crystal & functional & maximum phonon frequency [THz] & orientation-averaged slow shear wave velocity [km/s] & orientation-averaged fast shear wave velocity [km/s] & directionally averaged longitudinal sound velocity [km/s] \\
\hline
bixbyite indium sesquioxide & PBEsol (partly with r²SCAN force constants) & 18.0 & 2.87 & 2.92 & 5.87 \\